Calculated properties

compound  case  functional  remark  result
Cu atom replacing Mo at the coincident-lattice interface between tetragonal MoSi2(110) and the O-terminated (0001) face of α-quartz SiO2  substituting on the most open Mo site, one solute atom per 1.59 nm², matched at 9:7 surface cells, rotated by 19°, SiO2 strained by 4.4% and 4%  r2SCAN meta-GGA  not checked against measurements; an idealized interface, with no sites tried inside the SiO2; the partner has distorted  segregation energy from substitutional solution in the MoSi2 bulk (negative when the solute is bound) -2.19 eV
Ta substituting for Si at the coincidence interface of tetragonal MoSi2(110) with Ti-terminated TiN(111)  one solute atom per 0.71 nm², matched at 4:9 surface cells, rotated by 0.1°, TiN strained by 0.9% and 0.6%  RPBE  not checked against measurements; an idealized interface, with no sites tried inside the TiN  energy change on moving the solute from a substitutional site in bulk MoSi2 to the most stable segregation site -1.06 eV
manganese substituting for silicon at the (211) twin boundary in C11b MoSi2  one solute atom per 0.85 nm²  RPBE  not checked against measurements  energy change on moving the solute from a substitutional site in bulk MoSi2 to the most stable segregation site -1.34 eV
Cl replacing Mo at the coincidence heterointerface of the tetragonal polymorph of MoSi2, (110) face, and the N-terminated (0001) face of WC-prototype TaN  one solute atom per 0.71 nm², matched at 4:9 surface cells, rotated by 0.1°, TaN strained by 2.8% and 2.5%  DFT (PBEsol)  not checked against measurements; an idealized interface, with no sites tried inside the TaN  energy change on moving the solute from a substitutional site in bulk MoSi2 to the most stable segregation site -4.16 eV
Cu_Si substitution at the coincidence-site-lattice interface between tetragonal MoSi2(110) and β-Si3N4(0001)  substituting for Si 0.6 Å from the interface plane, one solute atom per 0.53 nm², matched at 3:1 surface cells, rotated by 29.9°, Si3N4 strained by 3.1% and 2.8%  r2SCAN meta-GGA  not checked against measurements; an idealized interface, with no sites tried inside the Si3N4  segregation energy from substitutional solution in the MoSi2 bulk (negative when the solute is bound) 0.76 eV